First-principles data

NbB₂ in P6/mmm, interstitial In diffusion
functional: DFT (r2SCAN)
magnetic moment of In at the transition state: 0 μ_B
relaxation volume ΔV_rel at the transition state: 31.7 Å³
nearest indium-boron distance at the transition state: 2.17 Å
nearest indium-niobium distance at the transition state: 2.55 Å

Co in Fm-3m, solute In on the (111) surface, unreconstructed, with the B step (close-packed, with a triangular microfacet), on the vicinal (332) surface with terraces 11.3 Å wide, one In per 7.3 Å of step, with In in place of a step-edge Co atom
functional: RPBE on rescaled PBEsol geometries
magnetic moment on the In atom: 0.1 μ_B

Ti₂AlC in P6₃/mmc, interstitial In diffusion
functional: DFT (r2SCAN)
magnetic moment of In in the lowest-energy state: 0 μ_B
ΔV_rel (ground state): 16.4 Å³
d_min(In-Ti) in the lowest-energy configuration: 2.89 Å
d_min(In-Al) in the lowest-energy configuration: 3.05 Å